- subsurface interstitial O under the W(110) surface, the most weakly bound atom of an adsorbed layer of 10.5 O atoms/nm² (6 per cell), with the others left on the surface, most stable site up to 2.15 Å deep: rev-vdW-DF2 (remark: this method missed its lab check on pure metals) energy relative to adsorbed O 3.71 eV
- interstitial O in the subsurface of Co/Si-terminated CoSi(100), O coverage 5.1 atoms/nm² (4 per cell), most weakly bound atom at its most stable subsurface site within 2.15 Å of the surface, the rest staying adsorbed: r²SCAN+rVV10 on rescaled rev-vdW-DF2 geometries (remark: the same calculation in rev-vdW-DF2 missed its lab check on pure metals; the slab may have a lower magnetic state) energy relative to adsorbed O 1.68 eV
- atomic oxygen incorporated interstitially just below the Si-terminated (10-12) facet of TaSi2, oxygen overlayer of 9.8 atoms/nm² (10 per cell), most loosely bound atom at its most stable interstitial site 2.15–4.3 Å deep, others left adsorbed: BEEF-vdW on rescaled rev-vdW-DF2 geometries (remark: the same calculation in rev-vdW-DF2 missed its lab check on pure metals; reference state: metastable, as a structure with one of the layer's atoms under the surface lies lower) energy relative to adsorbed O 3.01 eV
- subsurface O interstitial in Si/Ti-terminated C54-TiSi2(131), axes a < b < c, the most weakly bound atom of an adsorbed layer of 9.5 O atoms/nm² (7 per cell), with the others left on the surface, most stable site 2.15 to 4.3 Å deep: RPBE on rescaled rev-vdW-DF2 geometries (remark: the same calculation in rev-vdW-DF2 missed its lab check on pure metals) energy relative to adsorbed O 2.32 eV
- atomic oxygen incorporated interstitially just below the Si-terminated (021) facet of ZrSi2, axes c < a < b, the most weakly bound atom of an adsorbed layer of 9.8 O atoms/nm² (6 per cell), with the others left on the surface, most stable site up to 2.58 Å deep: BEEF-vdW on rescaled rev-vdW-DF2 geometries (remark: the same calculation in rev-vdW-DF2 missed its lab check on pure metals; metastable, as a structure with a displaced host atom lies lower) energy relative to adsorbed O 0.55 eV